Computed values

At the DFT-r2SCAN level, osmium on the titanium site in rutile TiO₂ in P4₂/mnm, No. 136 (M_tot = 2 μ_B at q = +2, M_tot = 3 μ_B at q = +1) (remark: depends on the cell's size; such values missed their lab check) shows a relaxation energy (charge +2, from the geometry of charge +1) of 0.64 eV, a Huang Rhys factor (charge +2, from the geometry of charge +1) of 11, an effective phonon energy (charge +2, along the +2/+1 configuration coordinate) of 47 meV, a relaxation energy (charge +1, from the geometry of charge +2) of 0.69 eV, a Huang Rhys factor (charge +1, from the geometry of charge +2) of 12 and an effective phonon energy (charge +1, along the +2/+1 configuration coordinate) of 49 meV.
According to DFT-HSE06, F on O's site next to La on Hf's site in HfO2 in Pca21 (charge -1, spin 1/2, on the O site with 3 Hf at a mean 2.10 Å, about C1 symmetry, nucleus: F with 2 Hf at 2.15 to 2.17 Å and 1 La at 2.47 Å, part of the defect, 2.15 Å from the atom with the most spin) (remark: this charge is never the stable one; the electron may be partly the host's own) has a net spin on the atom (in its Voronoi cell) of 0.007 electrons.
According to DFT-PBEsol, the band of the antisymmetric stretch of H bonded to Ru and Si (mixed with the symmetric stretch of H bonded to Ru and Si; bend of SiH bonded to three Ru; one mode per cell) at the reacting site before the step Cl* + SiH3* → SiH3Cl (earlier: SiH3Cl dissociates at its bond to Cl) on clean Ru(0001) (computational cell 1.0 nm² in area) (remark: such values missed their lab check in r2SCAN+rVV10) has a harmonic wavenumber of 773 cm-1.
According to r2SCAN on HSE06 geometries, the complex formed by calcium on the zirconium site and titanium on the zirconium site in monoclinic ZrO₂ in P2₁/c, No. 14 (charge -1, spin 1/2, about C1 symmetry, nucleus: Ti with 6 O at 1.84 to 2.15 Å, part of the defect, 2.83 Å from the atom with the most spin) (remark: this charge is never the stable one) has a net spin on the atom (in its Voronoi cell) of -0.021 electrons.